Simulation summary

We ran r2SCAN+SOC + Boltzmann transport with a constant mean free path on SnCuLu (space group P6_3/mmc, #194) (structure optimized with r2SCAN) (remark: not checked against measurements) and found that its transverse orbital magnetoresistance Δρ/ρ (averaged over three axes, with field times mean free path at 100 T nm) is 0.91 %, its transverse orbital magnetoresistance Δρ/ρ (averaged over three axes, with field times mean free path at 1000 T nm) is 42 %, its longitudinal orbital magnetoresistance Δρ/ρ (averaged over three axes, with field times mean free path at 100 T nm) is 0.21 % and its longitudinal orbital magnetoresistance Δρ/ρ (averaged over three axes, with field times mean free path at 1000 T nm) is 6.5 %.

We ran LAK + Boltzmann transport with a constant mean free path on BaSi (space group Cmcm, #63) (r2SCAN cell and atomic positions, with b > a > c) (remark: not checked against measurements) and found that its transverse orbital magnetoresistance Δρ/ρ (averaged over three axes, with field times mean free path at 100 T nm) is 2.8 %, its transverse orbital magnetoresistance Δρ/ρ (averaged over three axes, with field times mean free path at 1000 T nm) is 120 %, its longitudinal orbital magnetoresistance Δρ/ρ (averaged over three axes, with field times mean free path at 100 T nm) is 0.39 % and its longitudinal orbital magnetoresistance Δρ/ρ (averaged over three axes, with field times mean free path at 1000 T nm) is 4.6 %.

We ran PBEsol + Boltzmann transport with a constant mean free path on Ca2LiSi3 (space group Pnnm, #58) (r2SCAN cell and atomic positions, with b > a > c) (remark: not checked against measurements) and found that its transverse orbital magnetoresistance Δρ/ρ (averaged over three axes, with field times mean free path at 100 T nm) is 1.2 %, its transverse orbital magnetoresistance Δρ/ρ (averaged over three axes, with field times mean free path at 1000 T nm) is 63 %, its longitudinal orbital magnetoresistance Δρ/ρ (averaged over three axes, with field times mean free path at 100 T nm) is 0.58 % and its longitudinal orbital magnetoresistance Δρ/ρ (averaged over three axes, with field times mean free path at 1000 T nm) is 17 %.

We ran r2SCAN+SOC + Boltzmann transport with a constant mean free path on Tl11Cd2Rb5 (space group Amm2, #38) (r2SCAN-optimized geometry with lattice parameters a < c < b) (remark: not checked against measurements) and found that its transverse orbital magnetoresistance Δρ/ρ (averaged over three axes, with field times mean free path at 100 T nm) is 6.5 %, its transverse orbital magnetoresistance Δρ/ρ (averaged over three axes, with field times mean free path at 1000 T nm) is 120 %, its longitudinal orbital magnetoresistance Δρ/ρ (averaged over three axes, with field times mean free path at 100 T nm) is 2.3 % and its longitudinal orbital magnetoresistance Δρ/ρ (averaged over three axes, with field times mean free path at 1000 T nm) is 23 %.

When hexagonal NbB2 (structure optimized with r2SCAN) is calculated with LAK + Boltzmann transport with a constant mean free path (remark: not checked against measurements), the transverse orbital magnetoresistance Δρ/ρ (averaged over three axes, with field times mean free path at 100 T nm) is 1.1 %, the transverse orbital magnetoresistance Δρ/ρ (averaged over three axes, with field times mean free path at 1000 T nm) is 24 %, the longitudinal orbital magnetoresistance Δρ/ρ (averaged over three axes, with field times mean free path at 100 T nm) is 0.42 % and the longitudinal orbital magnetoresistance Δρ/ρ (averaged over three axes, with field times mean free path at 1000 T nm) is 13 %.

When B19 IrW (r2SCAN cell and atomic positions, with c > a > b) is calculated with HSE06 + Boltzmann transport with a constant mean free path (remark: not checked against measurements), the transverse orbital magnetoresistance Δρ/ρ (averaged over three axes, with field times mean free path at 100 T nm) is 0.81 %, the transverse orbital magnetoresistance Δρ/ρ (averaged over three axes, with field times mean free path at 1000 T nm) is 21 %, the longitudinal orbital magnetoresistance Δρ/ρ (averaged over three axes, with field times mean free path at 100 T nm) is 0.22 % and the longitudinal orbital magnetoresistance Δρ/ρ (averaged over three axes, with field times mean free path at 1000 T nm) is 4.8 %.

When CaPdSi (space group P21/c) (r2SCAN structure, axes b < a < c) is calculated with PBEsol + Boltzmann transport with a constant mean free path (remark: not checked against measurements), the transverse orbital magnetoresistance Δρ/ρ (averaged over three axes, with field times mean free path at 100 T nm) is 2.0 %, the transverse orbital magnetoresistance Δρ/ρ (averaged over three axes, with field times mean free path at 1000 T nm) is 52 %, the longitudinal orbital magnetoresistance Δρ/ρ (averaged over three axes, with field times mean free path at 100 T nm) is 1.0 % and the longitudinal orbital magnetoresistance Δρ/ρ (averaged over three axes, with field times mean free path at 1000 T nm) is 21 %.

When Pd3NaH2 (space group Cmmm, #65) (r2SCAN cell and atomic positions, with b > a > c) is calculated with HSE06 + Boltzmann transport with a constant mean free path (remark: not checked against measurements), the transverse orbital magnetoresistance Δρ/ρ (averaged over three axes, with field times mean free path at 100 T nm) is 0.58 %, the transverse orbital magnetoresistance Δρ/ρ (averaged over three axes, with field times mean free path at 1000 T nm) is 24 %, the longitudinal orbital magnetoresistance Δρ/ρ (averaged over three axes, with field times mean free path at 100 T nm) is 0.28 % and the longitudinal orbital magnetoresistance Δρ/ρ (averaged over three axes, with field times mean free path at 1000 T nm) is 8.9 %.

We ran LAK + Boltzmann transport with a constant mean free path on OsY3 (space group Pnma, #62) (r2SCAN cell and atomic positions, with b > a > c) (remark: not checked against measurements) and found that its transverse orbital magnetoresistance Δρ/ρ (averaged over three axes, with field times mean free path at 100 T nm) is 4.2 %, its transverse orbital magnetoresistance Δρ/ρ (averaged over three axes, with field times mean free path at 1000 T nm) is 91 %, its longitudinal orbital magnetoresistance Δρ/ρ (averaged over three axes, with field times mean free path at 100 T nm) is 2.7 % and its longitudinal orbital magnetoresistance Δρ/ρ (averaged over three axes, with field times mean free path at 1000 T nm) is 44 %.

When HfWSi (space group Pnma) (r2SCAN structure, axes b < a < c) is calculated with PBEsol + Boltzmann transport with a constant mean free path (remark: not checked against measurements), the transverse orbital magnetoresistance Δρ/ρ (averaged over three axes, with field times mean free path at 100 T nm) is 3.2 %, the transverse orbital magnetoresistance Δρ/ρ (averaged over three axes, with field times mean free path at 1000 T nm) is 76 %, the longitudinal orbital magnetoresistance Δρ/ρ (averaged over three axes, with field times mean free path at 100 T nm) is 1.5 % and the longitudinal orbital magnetoresistance Δρ/ρ (averaged over three axes, with field times mean free path at 1000 T nm) is 28 %.

When Mg3Ir (space group P63cm) (r2SCAN structure) is calculated with r2SCAN + Boltzmann transport with a constant mean free path (remark: not checked against measurements), the transverse orbital magnetoresistance Δρ/ρ (averaged over three axes, with field times mean free path at 100 T nm) is 8.4 %, the transverse orbital magnetoresistance Δρ/ρ (averaged over three axes, with field times mean free path at 1000 T nm) is 110 %, the longitudinal orbital magnetoresistance Δρ/ρ (averaged over three axes, with field times mean free path at 100 T nm) is 3.3 % and the longitudinal orbital magnetoresistance Δρ/ρ (averaged over three axes, with field times mean free path at 1000 T nm) is 33 %.

When CaBe2Ge2-type Pd2SrSb2 (structure optimized with r2SCAN) is calculated with r2SCAN+SOC + Boltzmann transport with a constant mean free path (remark: not checked against measurements), the transverse orbital magnetoresistance Δρ/ρ (averaged over three axes, with field times mean free path at 100 T nm) is 2.9 %, the transverse orbital magnetoresistance Δρ/ρ (averaged over three axes, with field times mean free path at 1000 T nm) is 58 %, the longitudinal orbital magnetoresistance Δρ/ρ (averaged over three axes, with field times mean free path at 100 T nm) is 1.1 % and the longitudinal orbital magnetoresistance Δρ/ρ (averaged over three axes, with field times mean free path at 1000 T nm) is 13 %.

We ran PBEsol + Boltzmann transport with a constant mean free path on Lu4NiGa12 (space group Im-3m) (r2SCAN structure) (remark: not checked against measurements) and found that its transverse orbital magnetoresistance Δρ/ρ (averaged over three axes, with field times mean free path at 100 T nm) is 12 %, its transverse orbital magnetoresistance Δρ/ρ (averaged over three axes, with field times mean free path at 1000 T nm) is 270 %, its longitudinal orbital magnetoresistance Δρ/ρ (averaged over three axes, with field times mean free path at 100 T nm) is 7.3 % and its longitudinal orbital magnetoresistance Δρ/ρ (averaged over three axes, with field times mean free path at 1000 T nm) is 54 %.

We ran HSE06 + Boltzmann transport with a constant mean free path on α-ZrSi (space group Pnma, #62) (relaxed using the r2SCAN functional, b the shortest axis and a the longest) (remark: not checked against measurements) and found that its transverse orbital magnetoresistance Δρ/ρ (averaged over three axes, with field times mean free path at 100 T nm) is 4.5 %, its transverse orbital magnetoresistance Δρ/ρ (averaged over three axes, with field times mean free path at 1000 T nm) is 130 %, its longitudinal orbital magnetoresistance Δρ/ρ (averaged over three axes, with field times mean free path at 100 T nm) is 2.1 % and its longitudinal orbital magnetoresistance Δρ/ρ (averaged over three axes, with field times mean free path at 1000 T nm) is 38 %.

We ran HSE06 + Boltzmann transport with a constant mean free path on ZnPdSc (space group Cmcm, #63) (r2SCAN-optimized geometry with lattice parameters a < c < b) (remark: not checked against measurements) and found that its transverse orbital magnetoresistance Δρ/ρ (averaged over three axes, with field times mean free path at 100 T nm) is 1.9 %, its transverse orbital magnetoresistance Δρ/ρ (averaged over three axes, with field times mean free path at 1000 T nm) is 37 %, its longitudinal orbital magnetoresistance Δρ/ρ (averaged over three axes, with field times mean free path at 100 T nm) is 1.0 % and its longitudinal orbital magnetoresistance Δρ/ρ (averaged over three axes, with field times mean free path at 1000 T nm) is 19 %.

When MoYC2 (space group Pnma, #62) (r2SCAN cell and atomic positions, with c > a > b) is calculated with PBEsol + Boltzmann transport with a constant mean free path (remark: not checked against measurements), the transverse orbital magnetoresistance Δρ/ρ (averaged over three axes, with field times mean free path at 100 T nm) is 2.3 %, the transverse orbital magnetoresistance Δρ/ρ (averaged over three axes, with field times mean free path at 1000 T nm) is 66 %, the longitudinal orbital magnetoresistance Δρ/ρ (averaged over three axes, with field times mean free path at 100 T nm) is 0.94 % and the longitudinal orbital magnetoresistance Δρ/ρ (averaged over three axes, with field times mean free path at 1000 T nm) is 21 %.